DFT results

reaction HfCpCl2* → HfCl2* + (Cp)* on Si-terminated HfSi(210) (axes b < c < a) by optB88-vdW//rev-vdW-DF2 (remark: the same calculation in rev-vdW-DF2 missed its lab check; DFT didn't follow the whole path) => activation barrier from the adsorbed reactant 1.39 eV